Simulation summary

PBEsol predicts that Cd4SSeTe2 in Pm has a bulk modulus B of 47 GPa.